Fe₂K₆O₅ [Cm] by r2SCAN -> max. atomic spin moment ms 3.275 Bohr magnetons
ClEuO₃Ti [C2/m], (100)-oriented surface, 9.3 Å thick layer by r2SCAN -> max. atomic spin moment ms 6.049 Bohr magnetons
Ba₃NaO₆Ru [R3̄c] by PBEsol (remark: not the ground state) -> max. atomic spin moment ms 1.611 Bohr magnetons
BaCe₂S₅Zn [I4/mcm] by PBEsol -> max. atomic spin moment ms 0.892 Bohr magnetons
FeO₆Pd₂ [P3̄1m], 2D slab, layer count 1 by v2-sregTM -> max. atomic spin moment ms 1.776 Bohr magnetons
CuMnSeTe [Cm] by HISS -> max. atomic spin moment ms 4.404 Bohr magnetons
Cs4Fe2O5 [C2/c] by MS-PBEl (remark: not the ground state) -> max. atomic spin moment ms 3.934 Bohr magnetons
Ca2FeSbO6 [P21/c] by r²SCAN+rVV10 (remark: not the ground state) -> max. atomic spin moment ms 4.072 Bohr magnetons
MnAlGe [Pnma], (100) surface, 12.4 Å film by mBEEF -> max. atomic spin moment ms 3.840 Bohr magnetons
AlCoCu₃ [I4mm], (110)-oriented surface, 3.8 Å thick layer by HSE06 (remark: doubtful: the result may owe much to the strain of another method's geometry) -> max. atomic spin moment ms 2.081 Bohr magnetons
Ba₃Bi₂Na₃Sb [P31m], neutral Bi interstitial, 27-site supercell by B1WC -> max. atomic spin moment ms 0.156 Bohr magnetons
Cs₄Fe₄I₁₅Te [P1] by PBEsol+U (remark: not the ground state) -> max. atomic spin moment ms 3.930 Bohr magnetons
NiO₄V [C2/c], (110)-oriented surface, 4.5 Å thick layer by HSE06 -> max. atomic spin moment ms 0.957 Bohr magnetons
AgCd₂GaS₄ [Pmn2₁], Bi-for-S substitution (site 3 of 3), 1-in-16 replacement by optB86b-vdW (remark: doubtful: differences from other cells or methods may come from unequal k-meshes, smearings or other settings) -> max. atomic spin moment ms 0.279 Bohr magnetons
In2Al5P3As4 [R3m], Si substituting for P (next to 4 Al), 1 in 9 by r²SCAN+D3(BJ)-ATM -> max. atomic spin moment ms 0.166 Bohr magnetons
YFeF6 [Fm-3m], (001) surface, 8.2 Å film by HISS -> max. atomic spin moment ms 4.175 Bohr magnetons
O₈RuSr₄Ti [Cmmm] by r2SCAN (remark: doubtful: two programs disagree under PBEsol) -> max. atomic spin moment ms 1.430 Bohr magnetons
Ba₄SeTe₃ [Pmmm], P-for-Te substitution (site 2 of 2), 1-in-12 replacement by r2SCAN (remark: doubtful: the run may have ended in a false, metastable or unconverged electronic or spin state) -> max. atomic spin moment ms 0.625 Bohr magnetons
Cl₆Mn₂Pb [P3̄1m], (112̄0)-oriented surface, 9.7 Å thick layer by SOGGA -> max. atomic spin moment ms 4.438 Bohr magnetons
CaFeSn₃ [I4mm], (100)-oriented surface, 9.4 Å thick layer by SCAN+rVV10 (remark: doubtful: the cells may differ in a second way, such as a distortion that only some of them made, so their differences needn't come from the stated change) -> max. atomic spin moment ms 2.264 Bohr magnetons
Br₂FeH₄O₂ [C2/m] by SCAN+rVV10 -> max. atomic spin moment ms 3.632 Bohr magnetons
Mg₂O₃V [C2/m], neutral Mg-on-vanadium antisite defect, 48-site supercell by r2SCAN -> max. atomic spin moment ms 2.474 Bohr magnetons
Cl₆Cs₂CuMn [I4/mmm], (100)-oriented surface, 3.6 Å thick layer by PBEsol -> max. atomic spin moment ms 3.532 Bohr magnetons
CrMg₂S₈Y₃ [R3̄m], As-for-S substitution (next to 1 Mg and 3 Y), 1-in-16 replacement by r2SCAN -> max. atomic spin moment ms 2.980 Bohr magnetons